Simulation summary

DFT (r2SCAN) run on monoclinic Ni4Si3B (Pm), (11-1) facet, no spin finished: surface energy γ = 1.66 J/m2
hybrid DFT (HSE06) run on cubic Be7SiB2C2 (Fd-3m) finished: calculated bandgap energy = 0.94 eV
DFT (r2SCAN) run on rhombohedral ZnBeWMoN4 (R3m) finished: average volume per atom = 9.7 Å^3/atom
r²SCAN+U run on hexagonal Na2FeAlMo2O10 (P-6m2) finished: crystal density = 3.79 g/cm³, signed distance to the hull of all other phases (positive above) = 86 meV atom⁻¹
r²SCAN+rVV10 run on trigonal BiNbSbSe6 (P3m1) finished: average volume per atom = 25.6 Å^3/atom
r²SCAN+rVV10 run on orthorhombic ZrAu2AsP (Pmmn) finished: signed distance to the hull of all other phases (positive above) = 42 meV atom⁻¹, Fermi-level density of states = 0.31 per eV per atom
hybrid DFT (HSE06) run on tetragonal CuBe2GaS4 (I-4) finished: calculated minimum direct energy gap = 3.38 eV
r²SCAN+rVV10 run on monoclinic BiPd2ZrS6 (Pm) finished: ΔE_f = -0.79 eV/atom